* Ag2PdO2 in Immm, -1% biaxial strain in the (010) plane: r²SCAN (remark: without LO-TO splitting) highest zone-center phonon 480 cm-1
* Nb3MoAl2B2 in P3m1: PET-OMat-S (machine-learned potential) (remark: without LO-TO splitting) highest zone-center phonon 651 cm-1
* magnesium gold antimonide MgAuSb in F4̄3m, +1% (001) biaxial strain: PET-OMAD-S (machine-learned potential) energy relative to the unstrained cell 0.923 meV/atom, mean in-plane stress, positive in tension 0.672 GPa
* ScRhSi in Pnma: GGA-PBEsol volume 15.6 Å³/atom
* chalcopyrite CuGaTe₂, -1.5% uniaxial deformation along [100]: PET-OMat-S (machine-learned potential) volume 28.1 Å³/atom
* thallium lithium aluminum hydride Tl₂LiAlH₆ in Fm3̄m: LDA (remark: without LO-TO splitting) highest zone-center phonon 1476 cm-1
* Sn3Si4C2Ge5 in R3m: PET-OMAD-S (machine-learned potential) volume 20.5 Å³/atom
* PdSiP₂ in Ima2: r²SCAN density 4.420 g/cm³, mean distance to the nearest neighbour 2.248 Å, lattice constant a 7.404 Å, lattice constant b 7.869 Å, lattice constant c 10.13 Å, mean distance from the Pd site to its 4 nearest neighbours 2.322 Å
* Cl in Cmce: LDA electron effective mass 4.22 m_e
* trirutile MgBi₂O₆: r2SCAN+rVV10 onset of strong absorption (10 per μm) 2.189 eV, reflectance at 589 nm 20.03 %, refractive index at 589 nm 2.543, extinction coefficient at 589 nm 0.409, refractive index at 193 nm 1.810, extinction coefficient at 193 nm 0.699
* Cd₁₀SSeTe₈ in C2/m: GGA-PBEsol density 7.282 g/cm³, mean distance to the nearest neighbour 2.858 Å, lattice constant a 29.92 Å, lattice constant b 4.155 Å, lattice constant c 8.357 Å, β of the conventional cell 98.00 °
* Sc₂SSe₂ in R3m: DD-RSH-CAM calculated band gap 2.49 eV
* zirconium vanadium tungsten nitride ZrV₂WN₂ in I4̄m2: HSE06 (remark: doubtful: it includes the strain energy of another functional's geometry) formation energy -0.86 eV/atom
* CCl₄ in C2/c: r2SCAN+rVV10+SOC volume 24.2 Å³/atom
* barium tin telluride BaSn₂Te₃ in P3̄m1, P3̄m1 atomic arrangement with 17% mixed pairs: PET-OMAD-S (machine-learned potential) energy relative to the P-3m1 order with 33% unlike pairs -15.48 meV/atom
* Sb4SSe3Te2 in R3m, -3% biaxial strain in the (0001) plane: HSE06+D3 calculated smallest direct gap 0.717 eV, hole mass (harmonic mean over directions) 3.171 m_e, energy relative to the unstrained cell 16.12 meV/atom, mean in-plane stress, positive in tension -3.121 GPa
* CaGd3Se4 in Cmmm: HSE06 (remark: not the ground state) calculated band gap 0.00 eV
* intermetallic Mn₇Ru in Im3̄m: GGA-PBEsol bulk modulus 184 GPa
* Pb4SO7 in R3: GGA-PBEsol formation energy -0.69 eV/atom [lab value: Pb4SO7 (phase not stated): formation enthalpy = -388.8 kcal/mol (298 K)]
* titanium palladium silicide TiPdSi in P6̄2m: optB88-vdW volume 15.0 Å³/atom
* α-quartz GeO₂: r²SCAN electron effective mass 0.41 m_e
* intermetallic LaNi₄Ag in F4̄3m, constrained to the LaPt₄Ag lattice: OFR2 calculated band gap 0.00 eV
* intermetallic Co₂CuAl₄ in I4/mmm: GGA-PBEsol (remark: doubtful) elastic constant C12 66.60 GPa
* strontium cobalt oxide SrCo₂O₃ in Cmmm, [001]–[010] shear strain: +1.12%: HSE03 (remark: doubtful) magnetic moment 0.60 μB/atom
* strontium hafnium lead oxide Sr₂HfPbO₆ in R3: GGA-PBEsol lowest optical phonon at the zone centre (negative if imaginary) 39.60 cm⁻¹, mean electronic relative permittivity 4.996, long-wavelength refractive index (mean over directions) 2.235, birefringence (extraordinary less ordinary index) -0.037
* intermetallic Sc₂NbMo₃ in R3̄m: mBEEF density of states within about 0.2 eV of the Fermi level 1.241 states/eV per atom
* Ba4BiTe2I in I4/mmm: r²SCAN hole mass (harmonic mean over directions) 0.388 m_e, shear modulus (Hill average) 15.73 GPa, Young's modulus (Hill average) 39.47 GPa, elastic constant C11 68.09 GPa, elastic constant C12 7.85 GPa
* C₁₂H₁₂N₂Te₂ in P1̄: HISS electron effective mass 1.12 m_e
* intermetallic Ta₄RhNi in I422, constrained to the Ta₄RhSn lattice: HSE06 density of states within about 0.2 eV of the Fermi level 0.717 states/eV per atom
* LuAlH6 in R-3m, at 8 GPa: optPBE-vdW calculated smallest direct gap 2.998 eV
* Cu₃NbSe₃Te in R3m: HSE06 onset of strong absorption (10 per μm) 2.879 eV, reflectance at 589 nm 24.04 %, refractive index at 589 nm 2.924, extinction coefficient at 589 nm 0.000, refractive index at 193 nm 2.128, extinction coefficient at 193 nm 0.942
* Hf2WC2N in Imm2: r²SCAN density 13.93 g/cm³, mean distance to the nearest neighbour 2.209 Å, lattice constant a 3.203 Å, lattice constant b 4.461 Å, lattice constant c 9.660 Å, mean distance from the W site to its 6 nearest neighbours 2.256 Å